Formula  Space group  System  Method  Remark  Result
α-quartz GeO<sub>2</sub>  -  yttrium incorporated on the germanium sublattice complexed with yttrium incorporated on the germanium sublattice (Y<sub>Ge</sub>–Y<sub>Ge</sub>), charge -1, spin 1/2, about C1 symmetry, nucleus: Y with 6 O at 2.10 to 2.91 Å, part of the defect, 6.58 Å from the atom with the most spin  r2SCAN on HSE06 geometries  this charge is never the stable one; the isotropic part lacks core polarization  isotropic ⁸⁹Y hyperfine coupling a 0.02 MHz; axial ⁸⁹Y hyperfine coupling b (A∥ = a + 2b) -0.01 MHz
HfO<sub>2</sub>/SiO<sub>2</sub> on strained Si<sub>0.5</sub>Ge<sub>0.5</sub>(001) lattice-matched in plane to Si  -  O atom (bonded to 1 Si at 1.66 Å and 1 P at 1.66 Å with an angle of 151°; bonded to the added P; 0.1 Å into the Si0.5Ge0.5 from the Si0.5Ge0.5/SiO2 interface at the channel's upper face) at a Si dangling bond (backed by one Ge, one O and one Si) with P in place of the Si (charge 0; 0.5 Å into the Si0.5Ge0.5 from the Si0.5Ge0.5/SiO2 interface at the channel's upper face) in a stack  HSE06 ΔSCF  atoms' shifts narrowly missed their lab check; one small model of the interface; the alloy is an ordered stand-in; includes this model's interface dipole  core-level O 1s binding-energy shift (relative to the mean line inside the amorphous SiO2 on the channel's upper face without the defect) -0.95 eV
CoAl  Pm-3m  [001] shear on (110) at fixed hydrostatic p = 8 GPa, other σ<sub>ij</sub> relaxed, σ and ε taken with respect to the unsheared state at p  PBEsol  -  true shear stress (at 21% shear strain) 24.9 GPa; true shear stress (at 24.5% shear strain) 25.9 GPa; true shear stress (at 28% shear strain) 26.2 GPa; true shear stress (at 31.5% shear strain) 25.7 GPa; true shear stress (at 35% shear strain) 24.6 GPa
isolated slab with 6 metal-atom layers built from bulk ferroelectric Pca21 ZrO<sub>2</sub> in the (001) orientation  -  polar axis along c, 1×2 supercell (53 Å²) with 2 OH⁻ adsorbed on the positive surface and 2 H⁺ on the negative surface, 1 Be substituting for Zr and 1 oxygen vacancy, dopants in the outermost cation layer of the positive polar surface  one-shot HSE06 on r2SCAN+rVV10 orbitals and geometries  the same calculation in r2SCAN+rVV10 missed its lab check; includes a lasting rearrangement of the host; includes a rearrangement of a face with the dopants in the middle  segregation energy from the film's middle (negative if favorable) -0.363 eV per Be
Cl on N's site beside Cl on N's site in free-standing monolayer h-BN  -  -  dielectric-dependent range-separated hybrid r2SCAN  the same atoms are lower as another defect; the conduction band edge is a weakly bound state; an unsure charge correction; a charge is only barely stable; such values missed their lab check  transition level below conduction band (-1/-2) 0.09 eV
cubic La2O3  Ia-3  Sb on La's site, on the 8a site with 6 O neighbours at a mean 2.45 Å, with the pure elements as reservoirs  HSE06  a hybrid suits this metal reservoir poorly; not checked against measurements  formation energy with Fermi level in mid gap 5.86 eV; most stable charge with Fermi level in mid gap 2 e; formation energy with Fermi level at valence band top (charge +2) 0.92 eV; formation energy with Fermi level at valence band top (charge 0) 6.32 eV; formation energy with Fermi level at valence band top (charge -2) 14.20 eV
wurtzite ZnO  P6<sub>3</sub>mc  oxygen vacancy defect complexed with sodium incorporated on the zinc sublattice (Vac<sub>O</sub>–Na<sub>Zn</sub>), charge 0, spin 1/2, about Cs symmetry, nucleus: O with 4 Zn at 1.93 to 1.99 Å, 1.93 Å from the atom with the most spin, mean of 2 alike  DD-PBE0 on HSE06 geometries  this charge is never the stable one  isotropic ¹⁷O hyperfine coupling a -24.1 MHz; axial ¹⁷O hyperfine coupling b (A∥ = a + 2b) -5.02 MHz; quadrupole coupling eQVzz/h of ¹⁷O -0.63 MHz; net spin on the atom (in its Voronoi cell) 0.034 electrons
short-circuited TiN(111)/HfO<sub>2</sub>(001)/TiN(111) capacitor with a polar Pca2_1 film and Ti-terminated electrodes  -  8 cation planes thick, rock-salt TiN strained to fit the film, abrupt single-domain model, polarization counted from cubic fluorite, with 1 O added for each outermost cation at its top interface, at the top electrode  TASK on r2SCAN+rVV10 geometries  the same calculation in r2SCAN+rVV10 missed its lab check; includes any change in the interface's bonding  change in the electron barrier on polarization switching (pointing away from the electrode minus toward it) 0.89 eV